Ca2TiNi3As4 (space group C222)
functional: BEEF-vdW
density of states within about 0.4 eV of the Fermi level: 0.491 states/eV per atom